Simulation summary

Within r²SCAN on r²SCAN+rVV10 geometries, a Ti atom (in C9H21O3Ti; bonded to 3 O, and to 2 O of the surface) of the adsorbed product of the step Ti(OiPr)4 → Ti(OiPr)3* + OiPr* on clean monoclinic HfO2(-111) surface (coverage 0.76 per nm²) (remark: the product may have lower forms) is found to have a Bader charge on Ti in the ground state of 2.25 e.
Within r²SCAN on r²SCAN+rVV10 geometries, a Ti atom (in C6H18N3Ti; bonded to 3 N, and to 3 N of the surface) of reacted Ti(NMe2)4 (split into C6H18N3Ti (on N and Si) and C2H6N (on Si)) on bare β-Si3N4 (0001) surface (coverage 0.67 per nm²) (remark: the surface is metastable, as it has a lower form; other products may be lower) is found to have a Bader charge on Ti in the ground state of 2.08 e.
A Ti atom (in C6H18N3Ti; bonded to 3 N, and to As of the surface) of the adsorbed product of the step Ti(NMe2)4 → Ti(NMe2)3* + NMe2* on bare GaAs(110) surface (coverage 0.74 per nm²) was studied in r²SCAN on r²SCAN+rVV10 geometries (remark: the product may have lower forms; less sure, as electrons probably drifted into a level that the hole pulls down), where its Q_Bader of Ti (final state, incl. core-hole charge) equals 1.53 e and its ΔN_Bader of the adsorbate (core-hole state minus ground state, overestimates charge transfer) equals 0.66.
A surface Ti atom (bonded to 5 N, and to C of the adsorbate; 0.1 Å above the adsorbate-free surface's top heavy atom) beside the adsorbed product of the step ZnEt2 → ZnEt* + Et* on bare TiN(100) (coverage 0.86 per nm²) was studied in r²SCAN on r²SCAN+rVV10 geometries (remark: the product may have lower forms), where its Bader charge on Ti in the ground state equals 1.93 e and its Q_Bader of Ti (final state, incl. core-hole charge) equals 1.55 e.
A surface Ti atom (bonded to H and 8 Si, and to C of the adsorbate; level with the adsorbate-free surface's top heavy atom; one of 2 alike) beside intact adsorbed Ti(OiPr)4 on bare C54-TiSi2(001) (coverage 0.64 per nm²) was studied in r²SCAN on r²SCAN+rVV10 geometries (remark: the thin slab distorts; the surface is metastable, as it has a lower form), where its Bader charge on Ti in the ground state equals 1.24 e and its Q_Bader of Ti (final state, incl. core-hole charge) equals 0.84 e.
A surface Ti atom (bonded to 5 O, and to O of the adsorbate; 0.8 Å below the adsorbate-free surface's top heavy atom) beside intact adsorbed CoCp(CO)2 on clean anatase TiO2(101) (coverage 0.86 per nm²) was studied in r²SCAN on r²SCAN+rVV10 geometries (remark: less sure, as electrons probably drifted into a level that the hole pulls down), where its Q_Bader of Ti (final state, incl. core-hole charge) equals 2.04 e.